Simulation summary

At the r²SCAN level, Y4PS3 [Cmmm] shows a 4d-projected local density of states at the Fermi level per eV per yttrium atom of 0.66, a 3p-projected local density of states at the Fermi level per eV per phosphorus atom of 0.071 and a 3p-projected local density of states at the Fermi level per eV per sulfur atom of 0.074.